O₂Sn (space group Pnma, #62); r²SCAN+rVV10; density: 6.69 g/cm³; energy above competing phases: 56 meV/atom; cohesive energy: 4.95 eV/atom; vs expt.: O2Sn (P42/mnm): density = 7 g/cm³ (288 to 298 K); O2Sn (tetragonal, P42/mnm): cohesive energy = 4.7372 eV per atom (0 K)
B₁₂BiPbSc₇ (space group P3m1, #156); r²SCAN+rVV10; density: 5.56 g/cm³; energy above competing phases: 203 meV/atom; cohesive energy: 5.94 eV/atom; states at Fermi level: 0.33 per eV per atom
Al₅As₂GaSb₄ (space group P4̄m2, #115); r²SCAN+rVV10; density: 4.35 g/cm³; energy above competing phases: 28 meV/atom; cohesive energy: 3.58 eV/atom
NbSTa (space group P4/nmm, #129); DFT (r2SCAN); density: 9.90 g/cm³; cohesive energy: 6.47 eV/atom; states at Fermi level: 0.64 per eV per atom
CsTi2OTe2 (space group P4/mmm); DFT (r2SCAN); density: 5.37 g/cm³; energy above competing phases: -16 meV/atom; cohesive energy: 4.60 eV/atom; states at Fermi level: 0.31 per eV per atom
BaNi₇Sn₁₂ (space group Im3̄, #204); DFT (r2SCAN); density: 7.51 g/cm³; energy above competing phases: 202 meV/atom; cohesive energy: 3.74 eV/atom; states at Fermi level: 0.47 per eV per atom
S₂Si (space group P3̄1c, #163); r²SCAN+D4; density: 2.67 g/cm³; energy above competing phases: 112 meV/atom; vs expt.: S2Si (Ibam): density = 2020 kg/m³ (298 K)
Ho₅In₂Ir₂Tm₃ (space group F4̄3m, #216); DFT (r2SCAN); density: 10.54 g/cm³; energy above competing phases: 16 meV/atom; states at Fermi level: 0.54 per eV per atom
Te₄₈Zr₂₅ (space group P2/m, #10); DFT (r2SCAN); density: 5.99 g/cm³; energy above competing phases: -2 meV/atom; cohesive energy: 4.51 eV/atom; states at Fermi level: 0.27 per eV per atom
CoPd₅Ti₂ (space group Pmmm, #47); DFT (r2SCAN); density: 9.98 g/cm³; energy above competing phases: 49 meV/atom; cohesive energy: 4.86 eV/atom; states at Fermi level: 0.40 per eV per atom
BiKSTe (space group P2₁/m, #11); r²SCAN+rVV10; density: 5.43 g/cm³; energy above competing phases: 25 meV/atom; cohesive energy: 3.08 eV/atom
Ni₂Sc₃Zr₃ (space group Amm2, #38); DFT (r2SCAN); density: 5.38 g/cm³; energy above competing phases: 58 meV/atom; cohesive energy: 5.02 eV/atom; states at Fermi level: 0.64 per eV per atom